Computed values

compound, space group, system, method, remark, result
AlCo3Ti2, No. 123, -, LDA, doubtful: it includes the strain energy of another functional's geometry, ΔHf -0.51 eV per atom
CaCd2Cs2Te4, No. 12, -, HSE06, -, calculated smallest direct gap 2.346 eV
Ga5In3S3Se5, No. 156, -1.5% (0001) biaxial strain, r2SCAN+D3(BJ), -, directional harmonic mean hole mass ⟨1/mh*⟩⁻¹ 0.432 m_0; strain energy per atom 4.388 meV/atom; average in-plane stress (σxx + σyy)/2 (tensile > 0) -1.818 GPa
Pd3Se5Te, No. 146, cell parameters taken from Pt3TeSe5, LDA, -, N(E) within ~0.2 eV of EF 0.413 states/eV per atom
Cd2SnSiP4, I-4, -, r²SCAN, -, directional harmonic mean hole mass ⟨1/mh*⟩⁻¹ 0.322 m_0
Ag2I4Zn, No. 39, -, HSE06, -, calculated Eg 2.47 eV
Br4C4S3, No. 2, +0.75% (010) biaxial strain, HSE06+D3, -, cell volume per atom 25.3 Å³/atom
F5PdSr, No. 71, -, SevenNet-0 (machine-learned potential), doubtful: it relaxed to a cell whose proportions differ from the given one's by over 8%; without LO-TO splitting, maximum zone-center phonon frequency (no LO-TO splitting) 508 cm^-1